Computed values

Formula & Symmetry & System & Theory & Remark & Result \\
\hline
silver zinc gallium selenide (AgZn$_2$GaSe$_4$) & I$\bar{4}$2m, tetragonal & uniaxially strained by +2.4% along [110], zero transverse strain & PET-OMat-S+D3(BJ) (machine-learned potential) & - & energy relative to the unstrained structure 4.013 meV/atom; applied uniaxial stress (σ > 0 for tension) 2.243 GPa \\
2H-SiC & - & [1$\bar{1}$00], [11$\bar{2}$0] shear strain component = +4.5% & rev-vdW-DF2 & - & energy relative to the unstrained structure 13.03 meV/atom; stress in shear 8.874 GPa \\
tetragonal BaO$_2$ & I4/mmm, tetragonal & uniaxially strained by +1.5% along [110], zero transverse strain & CHGNet 0.3.0 (machine-learned potential) & - & energy relative to the unstrained structure 1.268 meV/atom; applied uniaxial stress (σ > 0 for tension) 1.506 GPa \\
magnesium zinc oxide (Mg$_2$Zn$_3$O$_5$) & I$\bar{4}$m2, tetragonal & (001) plane strained biaxially by -1% & PET-OMat-S+D3(BJ) (machine-learned potential) & - & energy relative to the unstrained structure 0.834 meV/atom; ⟨σ$_∥$⟩ (tension positive) -1.123 GPa \\
scandium indium aluminum nitride (Sc$_2$InAlN$_4$) & R3m, rhombohedral & (0001) plane strained biaxially by +1.5% & DFT (PBEsol) & - & energy relative to the unstrained structure 6.992 meV/atom; ⟨σ$_∥$⟩ (tension positive) 6.997 GPa \\
MgCd3SeTe3 & Pmm2 & +2% uniaxial strain along [010] & DFT (PBEsol) & - & energy relative to the unstrained structure 1.562 meV/atom; applied uniaxial stress (σ > 0 for tension) 0.778 GPa \\
indium gallium bismuth sulfide (InGaBi$_2$S$_2$) & Cm, monoclinic & [001], [010] shear strain component = +2.25% & BEEF-vdW & - & energy relative to the unstrained structure 0.728 meV/atom; stress in shear 0.325 GPa \\
magnesium zinc oxide (MgZn$_2$O$_3$) & I4/mmm, tetragonal & (001) plane strained biaxially by +0.75% & DFT (PBEsol) & - & energy relative to the unstrained structure 0.590 meV/atom; ⟨σ$_∥$⟩ (tension positive) 1.852 GPa \\
cubic SnO$_2$ & Pa$\bar{3}$, cubic & uniaxial strain ∥ [111]: -0.5% & rigid-ion Morse (force field) & - & energy relative to the unstrained structure 0.275 meV/atom; applied uniaxial stress (σ > 0 for tension) -1.576 GPa \\
indium gallium arsenide (In$_4$GaAs$_5$) & Imm2, orthorhombic & uniaxially strained by -3% along [100], zero transverse strain & DFT (r2SCAN) & - & energy relative to the unstrained structure 8.575 meV/atom; applied uniaxial stress (σ > 0 for tension) -3.444 GPa \\
zinc-blende MgSe & F$\bar{4}$3m, cubic & (001) plane strained biaxially by -1.6% & SOGGA11 & doubtful: the cells may be in different spin or electronic states, so their differences needn't come from the stated change & energy relative to the unstrained structure 2.036 meV/atom; ⟨σ$_∥$⟩ (tension positive) -0.701 GPa \\
Ba$_4$BiAsO$_8$ & Cmmm, orthorhombic & uniaxially strained by +1.5% along [100], zero transverse strain & DFT (r2SCAN) & - & energy relative to the unstrained structure 1.923 meV/atom; applied uniaxial stress (σ > 0 for tension) 2.419 GPa \\
B$_3$N$_2$P & Imm2, orthorhombic & (100) in-plane biaxial strain of +3.6%, no out-of-plane cell relaxation & BLYP & - & energy relative to the unstrained structure 40.82 meV/atom; ⟨σ$_∥$⟩ (tension positive) 20.64 GPa \\
Cd$_3$Zn$_3$S$_2$Te$_4$ & Cm, monoclinic & (001) in-plane biaxial strain of +1.5%, no out-of-plane cell relaxation & DFT (PBEsol) & - & energy relative to the unstrained structure 4.277 meV/atom; ⟨σ$_∥$⟩ (tension positive) 1.595 GPa \\
iron cobalt germanide (Fe$_2$Co$_3$Ge) & P$\bar{3}$m1, trigonal & uniaxial strain ∥ [0001]: -1% & MACE-MPA-0 (machine-learned potential) & - & energy relative to the unstrained structure 1.250 meV/atom; applied uniaxial stress (σ > 0 for tension) -3.454 GPa \\
barium yttrium oxide (BaY$_2$O$_4$) & Fd$\bar{3}$m, cubic & (110) plane strained biaxially by +2.25% & DFT (r2SCAN) & - & energy relative to the unstrained structure 9.002 meV/atom; ⟨σ$_∥$⟩ (tension positive) 3.817 GPa \\
gallium aluminum nitride (GaAl$_3$N$_4$) & P$\bar{4}$3m, cubic & (111) plane strained biaxially by -0.75% & DFT (PBEsol) & - & energy relative to the unstrained structure 1.991 meV/atom; ⟨σ$_∥$⟩ (tension positive) -3.666 GPa \\
Ga$_2$Al$_2$P$_3$Sb & R3m, rhombohedral & [0001], [1$\bar{1}$00] shear strain component = +6.75% & MACE-MPA-0 (machine-learned potential) & - & energy relative to the unstrained structure 10.87 meV/atom; stress in shear 2.279 GPa \\
Ti$_2$Sn$_2$Te$_3$SSe$_4$ & P1, triclinic & [010], [001] shear strain component = +3.6% & DFT (PBEsol) & - & energy relative to the unstrained structure 1.151 meV/atom; stress in shear 0.338 GPa \\
GeSi2 & P-3m1 & +0.5% biaxial strain in the (0001) plane & Tersoff (force field) & - & energy relative to the unstrained structure 0.661 meV/atom; ⟨σ$_∥$⟩ (tension positive) 1.011 GPa \\
Cu2ZnZrSe4 & I-42m & +4.5% shear strain between [001] and [100] & MACE-MPA-0 (machine-learned potential) & - & energy relative to the unstrained structure 1.357 meV/atom; stress in shear 0.430 GPa \\
zinc sulfide (ZnS) & P3m1, trigonal & (11$\bar{2}$0) plane strained biaxially by -1% & r²SCAN+rVV10 & - & energy relative to the unstrained structure 1.752 meV/atom; ⟨σ$_∥$⟩ (tension positive) -1.447 GPa \\
aluminum nitride (AlN) & F$\bar{4}$3m, cubic & [001], [110] shear strain component = +1.2% & BEEF-vdW & - & energy relative to the unstrained structure 0.883 meV/atom; stress in shear 2.202 GPa \\
YBiO$_2$I$_2$ & P4mm, tetragonal & (001) plane strained biaxially by +2% & r²SCAN+D3(BJ) & - & energy relative to the unstrained structure 8.118 meV/atom; ⟨σ$_∥$⟩ (tension positive) 2.631 GPa \\
Ce2N2Se & P-3m1 & -3% biaxial strain in the (0001) plane, other dimensions held & r²SCAN+rVV10+SOC & - & energy relative to the unstrained structure 32.97 meV/atom; ⟨σ$_∥$⟩ (tension positive) -10.35 GPa \\
CaAl2O4 & P21/m & -1.6% biaxial strain in the (001) plane & rigid-ion Morse (force field) & - & energy relative to the unstrained structure 6.429 meV/atom; ⟨σ$_∥$⟩ (tension positive) -6.378 GPa \\
cadmium zinc telluride (Cd$_2$ZnTe$_3$) & P3m1, trigonal & (0001) plane strained biaxially by +0.5% & Stillinger-Weber (force field) & - & energy relative to the unstrained structure 0.432 meV/atom; ⟨σ$_∥$⟩ (tension positive) 0.441 GPa \\
LiNbO3-type ZnSnO3 & R3c & +3% biaxial strain in the (11-20) plane, other dimensions held & rigid-ion Morse (force field) & - & energy relative to the unstrained structure 23.91 meV/atom; ⟨σ$_∥$⟩ (tension positive) 10.68 GPa \\
copper indium gallium selenide (Cu$_2$InGaSe$_4$) & I$\bar{4}$, tetragonal & uniaxial strain ∥ [110]: +2% & GAM & - & energy relative to the unstrained structure 1.660 meV/atom; applied uniaxial stress (σ > 0 for tension) 1.101 GPa \\
zirconium molybdenum oxide (ZrMo$_2$O$_8$) & Pmn2$_1$, orthorhombic & uniaxially strained by +2% along [001], zero transverse strain & r²SCAN+SOC & - & energy relative to the unstrained structure 2.303 meV/atom; applied uniaxial stress (σ > 0 for tension) 1.870 GPa \\
copper germanide (Cu$_5$Ge) & R32, rhombohedral & (0001) in-plane biaxial strain of +2.4%, no out-of-plane cell relaxation & SevenNet-0 (machine-learned potential) & - & energy relative to the unstrained structure 10.89 meV/atom; ⟨σ$_∥$⟩ (tension positive) 5.535 GPa \\
Hf$_2$SnS$_2$Se$_4$ & P3m1, trigonal & (0001) plane strained biaxially by -3% & PET-OMAD-S+D3(BJ) (machine-learned potential) & - & energy relative to the unstrained structure 17.95 meV/atom; ⟨σ$_∥$⟩ (tension positive) -4.474 GPa \\